Simulation summary

crystal & space group & theory & heat of formation [eV atom⁻¹] \\
\hline
RbSnCl2I & P-1 & MACE-MPA-0 (machine-learned potential) & -1.39 \\
NaLi2AgI4 & I-42m & PBEsol & -1.11 \\